AgHg2GaTe4 (I-42m) was studied in r2SCAN+rVV10, where its shear modulus equals 15.1 GPa, its Young's modulus equals 40.7 GPa, its Poisson ratio equals 0.35, its density equals 6.98 g/cm³, its hydrostatic bulk modulus equals 46.1 GPa and its universal anisotropy index equals 0.99. Within r²SCAN, ScCu4Al (F-43m) is found to have a shear modulus of 66.8 GPa, a Young's modulus of 172 GPa, a Poisson ratio of 0.29, a density of 6.62 g/cm³, a hydrostatic bulk modulus of 135 GPa and a universal anisotropy index of 0.24. Within r2SCAN+rVV10, europium oxyiodide (P4/nmm) is found to have a shear modulus of 19.6 GPa, a Young's modulus of 49.2 GPa, a Poisson ratio of 0.25, a density of 6.67 g/cm³, a hydrostatic bulk modulus of 24.6 GPa and a universal anisotropy index of 2.5. Ba2ScAs2 (Ibam) was studied in r2SCAN+rVV10, where its shear modulus equals 17.1 GPa, its Young's modulus equals 45.1 GPa, its Poisson ratio equals 0.32, its density equals 4.85 g/cm³, its hydrostatic bulk modulus equals 41.9 GPa and its universal anisotropy index equals 0.50. YInSn (Cmcm) was studied in r²SCAN, where its shear modulus equals 34.8 GPa, its Young's modulus equals 87.6 GPa, its Poisson ratio equals 0.26, its density equals 6.85 g/cm³, its hydrostatic bulk modulus equals 59.4 GPa and its universal anisotropy index equals 0.95. Zr5Sb3O (P6_3/mcm) was studied in r²SCAN, where its shear modulus equals 56.0 GPa, its Young's modulus equals 147 GPa, its Poisson ratio equals 0.31, its density equals 7.87 g/cm³, its hydrostatic bulk modulus equals 132 GPa and its universal anisotropy index equals 0.04. LaMnO4 (P21/c) was studied in r2SCAN+U, where its shear modulus equals 42.0 GPa, its Young's modulus equals 111 GPa, its Poisson ratio equals 0.32, its density equals 5.21 g/cm³, its hydrostatic bulk modulus equals 103 GPa and its universal anisotropy index equals 0.93. CaCo2(PO4)2 (C2/c) was studied in r2SCAN+U, where its shear modulus equals 30.5 GPa, its Young's modulus equals 82.3 GPa, its Poisson ratio equals 0.35, its density equals 3.66 g/cm³, its hydrostatic bulk modulus equals 88.3 GPa and its universal anisotropy index equals 2.0. Ba2PdAg2 (C2/m) was studied in r²SCAN, where its shear modulus equals 13.7 GPa, its Young's modulus equals 36.0 GPa, its Poisson ratio equals 0.32, its density equals 6.37 g/cm³, its hydrostatic bulk modulus equals 32.7 GPa and its universal anisotropy index equals 0.13. Within r²SCAN, Nb3CuAl3Si2 (P-62m) is found to have a shear modulus of 84.1 GPa, a Young's modulus of 217 GPa, a Poisson ratio of 0.29, a density of 5.97 g/cm³, a hydrostatic bulk modulus of 173 GPa and a universal anisotropy index of 0.24. Sc2FePt3Si4 (P-4m2) was studied in r²SCAN, where its shear modulus equals 45.5 GPa, its Young's modulus equals 124 GPa, its Poisson ratio equals 0.37, its density equals 8.87 g/cm³, its hydrostatic bulk modulus equals 155 GPa and its universal anisotropy index equals 1.2. Sr2AgAu (Pmc21) was studied in r²SCAN, where its shear modulus equals 17.2 GPa, its Young's modulus equals 44.8 GPa, its Poisson ratio equals 0.30, its density equals 6.57 g/cm³, its hydrostatic bulk modulus equals 36.6 GPa and its universal anisotropy index equals 0.30. Hg2CdSe2S (Cmc21) was studied in r2SCAN+rVV10, where its shear modulus equals 13.2 GPa, its Young's modulus equals 36.6 GPa, its Poisson ratio equals 0.39, its density equals 7.05 g/cm³, its hydrostatic bulk modulus equals 55.8 GPa and its universal anisotropy index equals 0.36. Within r2SCAN+rVV10, BaO (P63/m) is found to have a shear modulus of 6.1 GPa, a Young's modulus of 17.4 GPa, a Poisson ratio of 0.42, a density of 4.04 g/cm³, a hydrostatic bulk modulus of 32.9 GPa and a universal anisotropy index of 0.67. As measured, BaO (halite type, Fm-3m) has a density of 6.02 g/cm³. As measured, BaO (halite, Fm-3m) has a bulk modulus of 66.2 GPa (298 K, isothermal, K' fixed at 5.7). As measured, BaO (rock salt, Fm-3m) has a shear modulus of 35.37 GPa (298 K, adiabatic, Hill average of single-crystal constants, ultrasonic pulse) and a Poisson's ratio of 0.282 (280 K, adiabatic, Hill average of single-crystal constants, ultrasonic pulse). Zr2PdSi2 (C2/m) was studied in r²SCAN, where its shear modulus equals 87.5 GPa, its Young's modulus equals 222 GPa, its Poisson ratio equals 0.27, its density equals 6.71 g/cm³, its hydrostatic bulk modulus equals 161 GPa and its universal anisotropy index equals 0.39. Within r²SCAN, ScMg2Ni9 (R-3m) is found to have a shear modulus of 74.4 GPa, a Young's modulus of 192 GPa, a Poisson ratio of 0.29, a density of 6.82 g/cm³, a hydrostatic bulk modulus of 155 GPa and a universal anisotropy index of 0.22. Within r²SCAN, BaSn(AsO4)2 (P-3) is found to have a shear modulus of 32.3 GPa, a Young's modulus of 78.9 GPa, a Poisson ratio of 0.22, a density of 5.02 g/cm³, a hydrostatic bulk modulus of 47.0 GPa and a universal anisotropy index of 0.33. Within r2SCAN+rVV10, NbVW2S8 (Pmm2) is found to have a shear modulus of 34.7 GPa, a Young's modulus of 86.5 GPa, a Poisson ratio of 0.24, a density of 5.80 g/cm³, a hydrostatic bulk modulus of 41.9 GPa and a universal anisotropy index of 6.8. PdAg2Au9 (P4/mmm) was studied in r²SCAN, where its shear modulus equals 25.8 GPa, its Young's modulus equals 73.1 GPa, its Poisson ratio equals 0.42, its density equals 16.8 g/cm³, its hydrostatic bulk modulus equals 146 GPa and its universal anisotropy index equals 1.0. Within r2SCAN+rVV10, C16H19OP (Pc) is found to have a shear modulus of 6.9 GPa, a Young's modulus of 17.5 GPa, a Poisson ratio of 0.27, a density of 1.28 g/cm³, a hydrostatic bulk modulus of 12.5 GPa and a universal anisotropy index of 0.42. CaCu3O4 (Cmmm) was studied in r²SCAN, where its shear modulus equals 47.5 GPa, its Young's modulus equals 125 GPa, its Poisson ratio equals 0.31, its density equals 5.10 g/cm³, its hydrostatic bulk modulus equals 81.3 GPa and its universal anisotropy index equals 7.7. Within r²SCAN, Y5CuAu4 (P4/mmm) is found to have a shear modulus of 34.9 GPa, a Young's modulus of 92.8 GPa, a Poisson ratio of 0.33, a density of 9.51 g/cm³, a hydrostatic bulk modulus of 90.1 GPa and a universal anisotropy index of 0.00. Within r²SCAN, Zn2CrN3 (Cmc2_1) is found to have a shear modulus of 67.1 GPa, a Young's modulus of 178 GPa, a Poisson ratio of 0.33, a density of 5.51 g/cm³, a hydrostatic bulk modulus of 172 GPa and a universal anisotropy index of 0.08. Within r²SCAN, GaTaO4 (Pnc2) is found to have a shear modulus of 85.2 GPa, a Young's modulus of 226 GPa, a Poisson ratio of 0.32, a density of 8.19 g/cm³, a hydrostatic bulk modulus of 213 GPa and a universal anisotropy index of 0.27. Within r2SCAN+rVV10, YBiS3 (P21/m) is found to have a shear modulus of 18.9 GPa, a Young's modulus of 48.2 GPa, a Poisson ratio of 0.27, a density of 5.07 g/cm³, a hydrostatic bulk modulus of 28.4 GPa and a universal anisotropy index of 2.1. Within r²SCAN, MnNi2Rh5 (I4/mmm) is found to have a shear modulus of 113 GPa, a Young's modulus of 291 GPa, a Poisson ratio of 0.28, a density of 10.9 g/cm³, a hydrostatic bulk modulus of 224 GPa and a universal anisotropy index of 0.57. Zr2SeS2 (C2/m) was studied in r²SCAN, where its shear modulus equals 46.6 GPa, its Young's modulus equals 117 GPa, its Poisson ratio equals 0.25, its density equals 5.03 g/cm³, its hydrostatic bulk modulus equals 78.6 GPa and its universal anisotropy index equals 0.73. Pd3TlH (Pm-3m) was studied in r²SCAN, where its shear modulus equals 50.6 GPa, its Young's modulus equals 137 GPa, its Poisson ratio equals 0.35, its density equals 12.7 g/cm³, its hydrostatic bulk modulus equals 151 GPa and its universal anisotropy index equals 0.67. Within r²SCAN, Ti5Co4Pt (P4/mmm) is found to have a shear modulus of 66.4 GPa, a Young's modulus of 176 GPa, a Poisson ratio of 0.32, a density of 8.05 g/cm³, a hydrostatic bulk modulus of 166 GPa and a universal anisotropy index of 0.55. Within r²SCAN, Zr2NiAl8 (P4/mmm) is found to have a shear modulus of 74.7 GPa, a Young's modulus of 184 GPa, a Poisson ratio of 0.23, a density of 4.20 g/cm³, a hydrostatic bulk modulus of 115 GPa and a universal anisotropy index of 0.05. TaW3 (Cm) was studied in r²SCAN, where its shear modulus equals 129 GPa, its Young's modulus equals 338 GPa, its Poisson ratio equals 0.31, its density equals 18.6 g/cm³, its hydrostatic bulk modulus equals 290 GPa and its universal anisotropy index equals 0.07. Cu5ZnO8 (F-43m) was studied in r²SCAN, where its shear modulus equals 67.6 GPa, its Young's modulus equals 181 GPa, its Poisson ratio equals 0.34, its density equals 6.06 g/cm³, its hydrostatic bulk modulus equals 187 GPa and its universal anisotropy index equals 0.17.